Computed values

Task: estimate the r2SCAN+rVV10 result for a surface Ti atom (bonded to 7 Si, and to 5 C of the adsorbate; 0.4 Å above the adsorbate-free surface's top heavy atom) beside reacted TiCp(NMe2)3 (split into C6H18N3Ti (on Si and Ti) and C5H5 (on Ti)) on pristine C54 TiSi2(001) (surface coverage 0.64 nm⁻²) (remark: the thin slab distorts; the surface is metastable, as it has a lower form; other products may be lower).
Answer: shortest Ti–Si bond 2.67 Å, largest bond length d(Ti–Si) 2.99 Å, d_min(Ti_surf–C_ads) 2.34 Å and length of the longest titanium–carbon bond to the adsorbed species 2.46 Å